{"compound": "CCHCHCHCHC* → CCHCHCHCC* + H* on Ir(100)", "method": "harmonic transition-state theory on RPBE//rev-vdW-DF2", "log10 of the forward rate constant in s⁻¹ (200 °C)": 8.2, "log10 of the forward rate constant in s⁻¹ (300 °C)": 9.1, "log10 of the forward rate constant in s⁻¹ (400 °C)": 9.7, "log10 of the backward rate constant in s⁻¹ (300 °C, per site at unit coverages)": 5.6}
{"compound": "H-H bond scission in adsorbed H2 to give 2 H* on Ru(0001) precovered by 11.8 F nm⁻²", "system": "1.02 nm² cell", "method": "harmonic transition-state theory on rev-vdW-DF2", "remark": "this method missed its lab check on clean surfaces' barriers", "log10 of the forward rate constant in s⁻¹ (200 °C)": 4.6, "log10 of the forward rate constant in s⁻¹ (300 °C)": 5.5, "log10 of the forward rate constant in s⁻¹ (400 °C)": 6.2, "log10 of the backward rate constant in s⁻¹ (300 °C, per site at unit coverages)": 7.6, "log10 of the reaction probability per collision from the gas (300 °C, if the layer doesn't block it)": -6.5}
{"compound": "dissociation of adsorbed (CH3)3CNH2 into CH3C(CH2)(CH3)NH2* and H* on Rh(111) bearing 1.3 hexafluoroacetylacetonate per nm²", "system": "1.57 nm² cell, hfac: hexafluoroacetylacetonate", "method": "harmonic transition-state theory on rev-vdW-DF2", "remark": "this method missed its lab check on clean surfaces' barriers; may be too fast, as any rise to the separated fragments isn't counted", "log10 of the forward rate constant in s⁻¹ (200 °C)": 7.7, "log10 of the forward rate constant in s⁻¹ (300 °C)": 8.6, "log10 of the forward rate constant in s⁻¹ (400 °C)": 9.3}
{"compound": "reaction MoO2(acac)2* → MoO2(CH3C(O)CHC(CH2)O)(acac)* + H* on Mo(111)", "system": "acac: acetylacetonate", "method": "harmonic transition-state theory on optB88-vdW//rev-vdW-DF2", "remark": "the same calculation in rev-vdW-DF2 missed its lab check on barriers", "log10 of the forward rate constant in s⁻¹ (200 °C)": 10.3, "log10 of the forward rate constant in s⁻¹ (300 °C)": 10.8, "log10 of the forward rate constant in s⁻¹ (400 °C)": 11.1, "log10 of the backward rate constant in s⁻¹ (300 °C, per site at unit coverages)": 1.0, "log10 of the reaction probability per collision from the gas (300 °C)": 0.0}
{"compound": "cleavage of the AlH2–acac bond of adsorbed AlH2(acac) on the Al-terminated (100) surface of NiAl", "system": "acac: acetylacetonate", "method": "harmonic transition-state theory on rev-vdW-DF2", "remark": "this method missed its lab check on barriers; a bond is so stretched that an adsorbate may be little more than its pieces", "log10 of the forward rate constant in s⁻¹ (200 °C)": 4.0, "log10 of the forward rate constant in s⁻¹ (300 °C)": 5.7, "log10 of the forward rate constant in s⁻¹ (400 °C)": 6.9}